Simulation summary

HSE06 (partly with r2SCAN force constants) + T-matrix and Boltzmann transport gives Mo_C in 4H-SiC (4H structure, orientationally averaged, neutral defect, molybdenum relaxed away from the hexagonal carbon site, resembling an interstitial-vacancy complex) (remark: the same calculation in r2SCAN missed its lab check; rough, as it's largely extrapolated to long waves; from a small supercell, whose images affect the defect strongly) a lattice thermal conductivity at 300 K (1e21 defects/cm³) of 52.4 W/(m K). r2SCAN + T-matrix and Boltzmann transport predicts that Pd_Al in α-Al2O3 (defects of charge +1 at 1×10²⁰ cm⁻³, no scattering by free electrons or holes, mean over crystal directions) (remark: this method missed its lab check on dopants that give free carriers; the defect's scattering is probably a little low) has a lattice thermal conductivity at 300 K (with only the defect's force-constant change) of 36.9 W/(m K).